First-principles data

cubic KTaO₃ (Fd3̄m) by r2SCAN meta-GGA => mass density 6.02 g/cc, energy above the lowest-energy combination of other phases 47 meV per atom, crystal binding energy relative to isolated atoms 6.35 eV per atom [experimental value: KTaO3 (cubic, Pm-3m): density = 7.015 g/cm³ (single crystal)]
monoclinic NaNiF₄ (P2₁/c) by r2SCAN+rVV10 => mass density 3.76 g/cc, energy above the lowest-energy combination of other phases 3 meV per atom, crystal binding energy relative to isolated atoms 3.98 eV per atom
orthorhombic Sc₃OsC₄ (Immm) by r2SCAN meta-GGA => mass density 6.72 g/cc, energy above the lowest-energy combination of other phases 2 meV per atom, crystal binding energy relative to isolated atoms 6.88 eV per atom, DOS(E_F) 0.28 per eV per atom
trigonal BaInPbH (P3m1) by r2SCAN meta-GGA => mass density 6.89 g/cc, energy above the lowest-energy combination of other phases 4 meV per atom, DOS(E_F) 0.00 per eV per atom